Calculated properties

Rh (Fm$\bar{3}$m), substitutional Cr on the Rh site at the 1/2⟨110⟩ 60° dislocation, b = 1/2⟨110⟩, line direction ⟨110⟩, slip plane (111), defect spacing of 8.0 Å along the line by DFT-PBEsol -> nearest-neighbor distance of Cr at the dislocation core 2.53 Å, Löwdin charge on Cr at the dislocation core 0.37 e, distance of the lowest-energy site from the dislocation core centre 3.8 Å, excess Voronoi volume of its most stable site in the clean dislocation core -3.1 %
GaAs (F-43m), Cr on Ga's site at the As core of the 30° Shockley partial, Burgers vector 1/6⟨112⟩, line along ⟨110⟩, glide plane (111), core structure: glide set, with its core atoms paired along the line, one defect per 16.0 Å of line by DFT-r2SCAN -> distance between Cr and its closest neighboring atom at the core, charge -1 2.49 Å, Löwdin Q(Cr), core site, charge state -1 0.82 e, Hirshfeld μ(Cr), core site, charge state -1 3.68 Bohr magnetons, distance of the lowest-energy site from the dislocation core centre, charge state -1 2.2 Å, excess Voronoi volume, in the undecorated dislocation core, of the lowest-energy site for defect charge -1 8.0 %
Fe (Im$\bar{3}$m), Cr_Fe at the 1/2⟨111⟩ edge dislocation, b = 1/2⟨111⟩, line direction ⟨112⟩, slip plane (110), defect spacing of 7.0 Å along the line by RPBE -> distance between Cr and its closest neighboring atom in the bulk 2.48 Å, Löwdin charge of Cr in the bulk 0.22 e
Si (Fd$\bar{3}$m), Cr interstitial at the perfect screw dislocation, Burgers vector 1/2⟨110⟩, line along ⟨110⟩, core structure: glide set, reconstructed with a double period, one defect per 15.4 Å of line by DFT-r2SCAN -> nearest-neighbour distance of Cr in the bulk, charge state +1 2.47 Å, Löwdin charge of Cr in the bulk, charge state +1 0.72 e, Hirshfeld μ(Cr), bulk site, charge state +1 3.52 Bohr magnetons
Al (Fm-3m), Cr on Al's site at the intrinsic stacking fault on (111) by DFT-r2SCAN -> distance between chromium and its closest atom, for Cr on the site nearest the fault plane 2.789 Å, nearest-neighbor distance of Cr far from the fault 2.785 Å, relaxation volume far from the fault -3.2 Å3
GaN (P6$_3$mc), Cr replacing Ga at an edge-type threading dislocation with an a-type Burgers vector, Burgers vector 1/3⟨11-20⟩, line along [0001], glide plane (1-100), core structure: 5/7 ring, one defect per 10.4 Å of line by DFT-r2SCAN -> distance between Cr and its closest neighboring atom at the core, charge 0 1.68 Å, Löwdin Q(Cr), core site, charge state 0 1.05 e, Hirshfeld μ(Cr), core site, charge state 0 1.37 Bohr magnetons, distance of the lowest-energy site from the dislocation core centre, charge state 0 1.5 Å, excess Voronoi volume, in the undecorated dislocation core, of the lowest-energy site for defect charge 0 13.2 %